Calculated properties

crystal, system, method, remark, result
polar orthorhombic (Pca21) ZrO2, "(101) film at +1% biaxial strain, uniform polarization reversal through the tetragonal structure", r²SCAN, not checked against measurements, switching barrier 35.6 meV per formula unit; spontaneous polarization (half the charge switched along c) 48.7 μC/cm²
Be-doped polar orthorhombic Hf0.5Zr0.5O2 (Pca2₁) with Be on 3.12% of cation sites and charge-compensating vacancies on 1.56% of O sites, "(111) film, equibiaxial strain -2%, one SQS realization (Zr16Hf15BeO63), lowest unconstrained path found for polarization switching in 32 f.u.", r2SCAN+rVV10, not checked against measurements, switching barrier 22.7 meV per formula unit
Mg-doped polar orthorhombic Hf0.5Zr0.5O2 (Pca2₁) with Mg on 3.12% of cation sites and charge-compensating vacancies on 1.56% of O sites, "(001)-oriented film at +1% epitaxial strain, biaxial, one Zr16Hf15MgO63 special quasirandom structure, uniform switching through the Pbcm phase, oxygen ions passing through the cation planes", r2SCAN+rVV10, not checked against measurements, "switching barrier 147.5 meV per formula unit; energy of the reversed state relative to the start, with the dopants left in place 0.6 meV per formula unit; spontaneous polarization (half the charge switched along c) 67.4 μC/cm²"
wurtzite AlN with Zn on 8.33% of the cation sites and Ti on 8.33% of the cation sites, "(0001) film at -2% biaxial strain, one quasi-random Al40Zn4Ti4N48 cell, lowest unconstrained path found for polarization reversal in 48 formula units", r²SCAN, not checked against measurements, switching barrier 84.9 meV per formula unit
Ga-doped polar orthorhombic Hf0.5Zr0.5O2 (Pca2₁) with Ga on 12.5% of cation sites and charge-compensating vacancies on 3.12% of O sites, "(111) film, equibiaxial strain 0%, one SQS realization (Hf14Zr14Ga4O62), lowest unconstrained path found for polarization switching in 32 f.u.", r²SCAN, not checked against measurements, switching barrier 79.8 meV per formula unit
hexagonal wurtzite Zn0.67Mg0.33O with 8.33% anion-site S doping, "zero external stress, single Zn32Mg16O44S4 SQS cell, concerted ferroelectric switching via layered hexagonal geometry", GGA-PBEsol, not checked against measurements, "switching barrier 99.0 meV per formula unit; energy of the reversed state relative to the start, with the dopants left in place 7.7 meV per formula unit; spontaneous polarization (half the charge switched along c) 80.2 μC/cm²"
wurtzite ZnO with 8.33% Cd on the cation sublattice, "biaxially strained (-3%) (0001) film, single Zn44Cd4O48 SQS, coherent polarization reversal through the layered hexagonal phase", LDA, not checked against measurements, "switching barrier 377.5 meV per formula unit; energy of the reversed state relative to the start, with the dopants left in place 0.0 meV per formula unit; spontaneous polarization (half the charge switched along c) 100.3 μC/cm²"
wurtzite ZnO with 25% Cd on the cation sublattice, "(0001) film, equibiaxial strain -3%, one SQS realization (Zn36Cd12O48), lowest unconstrained path found for polarization switching in 48 f.u.", HSE06 on r2SCAN+rVV10 geometries, not checked against measurements, switching barrier 59.7 meV per formula unit
Gd-doped polar orthorhombic HfO2 (Pca2₁) with Gd on 6.25% of cation sites and charge-compensating vacancies on 1.56% of O sites, "(111)-oriented film at +2% epitaxial strain, biaxial, one Hf30Gd2O63 special quasirandom structure, uniform switching through the Pbcm phase, oxygen ions passing through the cation planes", r2SCAN+rVV10, not checked against measurements, "switching barrier 171.1 meV per formula unit; energy of the reversed state relative to the start, with the dopants left in place -1.4 meV per formula unit; spontaneous polarization (half the charge switched along c) 70.3 μC/cm²; spontaneous polarization (normal to the film) 40.0 μC/cm²"